{"compound": "LaMgO6TeTl", "space_group": "P4/nmm, tetragonal", "system": "Sb_Te", "method": "r2SCAN+rVV10, against HSE06's band edges", "acceptor transition level of the dopant relative to the valence-band maximum [eV]": 0.53, "trap depth of the deepest defect level, relative to the nearest band edge [eV]": 0.53}
{"compound": "La4O4SeTe", "space_group": "P-3m1, trigonal", "system": "As_Se", "method": "a hydrogen-like model (on r2SCAN's band mass)", "remark": "a hydrogen-like estimate", "acceptor transition level of the dopant relative to the valence-band maximum [eV]": 0.04, "trap depth of the deepest defect level, relative to the nearest band edge [eV]": 0.04}
{"compound": "Al4GaP5", "space_group": "Cmc21, orthorhombic", "system": "Be_Al", "method": "a hydrogen-like model (on r2SCAN's band mass)", "remark": "a hydrogen-like estimate", "acceptor transition level of the dopant relative to the valence-band maximum [eV]": 0.11, "trap depth of the deepest defect level, relative to the nearest band edge [eV]": 0.11}
{"compound": "Br3OTa", "space_group": "C2/m, monoclinic", "system": "Zr_Ta", "method": "r2SCAN+rVV10, against HSE06's band edges", "acceptor transition level of the dopant relative to the valence-band maximum [eV]": 0.72, "trap depth of the deepest defect level, relative to the nearest band edge [eV]": 0.72}